{"compound": "hexagonal Ta2Sr3O3S4", "space_group": "P6_3", "method": "HSE", "density of states within about 0.4 eV of the Fermi energy [states/eV per atom]": 0.222}
{"compound": "tetragonal IrBa2O4", "space_group": "I4/mmm", "system": "at the lattice parameters of Sr2IrO4", "method": "BEEF-vdW", "density of states within about 0.2 eV of the Fermi energy [states/eV per atom]": 0.513}